Simulation summary

formula & space group & case & theory & result \\
\hline
B2 ruthenium aluminide & - & Bi on the Al site, sublattice concentration 1/16 & DFT-HSE06 & average DOS within approximately ±0.4 eV of the Fermi level 0.550 states/eV per atom \\
Ba$_{2}$Ir$_{2}$OS$_{3}$ & Pm & - & DFT-PBEsol & average DOS within approximately ±0.4 eV of the Fermi level 0.414 states/eV per atom; highest Gamma-point phonon wavenumber of the calculated cell 514.6 cm-1 \\
Ta-Rh-Pt compound TaRh$_{6}$Pt$_{5}$ & Cmmm & neutral Rh vacancy defect (next to 7 Pt, 4 Rh and 1 Ta), supercell size: 36 atoms & r2SCAN+SOC & average DOS within approximately ±0.4 eV of the Fermi level 1.079 states/eV per atom \\
Cu5Sn & F-43m & Zn substituting for Sn, 1 in 4 & DFT (LDA) & average DOS within approximately ±0.4 eV of the Fermi level 0.378 states/eV per atom \\